First-principles data

When a N-on-O substitution neighboring a N-on-O substitution in bixbyite In2O3 (charge +2, spin 1, about C2 symmetry, nucleus: In with 5 O at 2.13 to 2.17 Å and 1 N at 2.43 Å, 2.43 Å from the atom with the most spin, mean of 2 alike) is calculated with DFT-HSE06, the quadrupolar coupling constant C_Q of ¹¹⁵In is 165 MHz, the EFG asymmetry parameter η is 0.46, the Voronoi atomic spin population ρ is 0.031 electrons, the PAW-sphere s spin population of the atom is 0.009 electrons, the p-orbital spin population in the atom's PAW sphere is 0.013 electrons and the integrated d spin density inside the atomic PAW sphere is 0.008 electrons.